Q: What does r²SCAN give for Ta11Nb5 in Pm?
A: The elastic constant (C44) is 55.3 GPa, the elastic constant (C55) is 54.7 GPa, the elastic constant (C66) is 54.0 GPa, the elastic constant (C15) is -0.1 GPa, the elastic constant (C25) is 0.1 GPa and the elastic constant (C35) is -0.1 GPa.